At the OFR2 level, AlInGa2As3Sb (#38) shows an energy relative to the composition-weighted average of In2Ga2As3Sb and Al2Ga2As3Sb in their Amm2 forms of 24.13 meV atom⁻¹.